β-Ge3N4 [P63/m], +1.5% biaxial strain in the (0001) plane | GGA-PBEsol (remark: doubtful) | mh* (harmonic average over directions): 3.278 mₑ | ΔE vs. the undeformed cell: 6.500 meV/atom
Pb2HfTiO6 [No. 123] | GGA-PBE | mh* (harmonic average over directions): 0.464 mₑ